{"compound": "Mg4SnSb", "space_group": "P4/mmm", "method": "DFT (PBEsol)", "cell volume per atom [Å^3/atom]": 26.0}
{"compound": "Ge2P3N", "space_group": "P2_1", "method": "DFT (PBEsol)", "density of states within about 0.4 eV of the Fermi energy [states/eV per atom]": 0.172, "VRH shear modulus G [GPa]": 41.28, "VRH-averaged elastic modulus E [GPa]": 103.2, "maximum zone-centre vibrational frequency of the computational cell [cm⁻¹]": 769.3, "ν (Hill average)": 0.251, "longitudinal sound velocity vl (polycrystalline) [km s⁻¹]": 5.335}